Calculated properties

Within BLYP, WC-type molybdenum monophosphide (under biaxial strain of +1% in the (112̄0) plane) is found to have a density of states within about 0.2 eV of the Fermi energy of 0.463 states/eV per atom, an average vF of 5.352 10⁵ m/s, a Drude ħω_p (rms average over x, y and z) of 5.001 eV, a (ρλ)_avg over directions of 11.77 10⁻¹⁶ Ω m², a total energy per atom referenced to zero strain of 3.757 meV/atom and an average in-plane stress (σxx + σyy)/2 (tensile > 0) of 3.915 GPa.

Within DFT-r2SCAN, CuGeP₂ (space group I4̄2d, No. 122) (under biaxial strain of -1% in the (001) plane) is found to have a length of lattice vector a of 5.271 Å, a lattice parameter c of 10.62 Å, a calculated density of 4.461 g cm⁻³, a mean distance to the closest neighbouring atom of 2.265 Å, a shortest center-to-vertex distance in the Ge coordination polyhedron of 2.337 Å and a longest Ge–neighbour distance in the first coordination sphere of 2.337 Å.

Within DFT-HSE06, MgTi5 (space group P-6m2) (at 10 GPa) is found to have a calculated band gap Eg of 0.00 eV.

Within r2SCAN+D3(BJ)-ATM, FrCs5H2F4 (space group C2/m) (remark: doubtful: it includes the strain energy of another functional's geometry) is found to have a ΔE_mix vs. P3̄m1 Fr₃HF₂ and P3̄m1 Cs₃HF₂ of 1.188 meV/atom.

SnZr3STe7 (space group P3m1) (-1.2% biaxial strain in the (0001) plane) was studied in r2SCAN+rVV10, where its density of states within about 0.4 eV of the Fermi energy equals 0.276 states/eV per atom, its total energy per atom referenced to zero strain equals 2.973 meV/atom and its average in-plane stress (σxx + σyy)/2 (tensile > 0) equals -1.267 GPa.

InAsO₄ (indium orthoarsenate) (space group Cmmm, No. 65) was studied in DFT-HSE06, where its length of lattice vector a equals 6.413 Å, its lattice constant b equals 6.820 Å, its lattice parameter c equals 2.996 Å, its calculated density equals 6.432 g cm⁻³, its mean distance to the closest neighbouring atom equals 1.867 Å and its mean nearest-neighbour (NN) distance of indium for a coordination number of 6 equals 2.126 Å.

Within DFT-PBEsol, RhMgLiH₆ (space group F4̄3m, No. 216) is found to have a calculated band gap Eg of 2.46 eV.

Within r2SCAN-L, CuZrSe2 (space group P-3m1) is found to have a cell volume per atom of 19.4 Å^3/atom.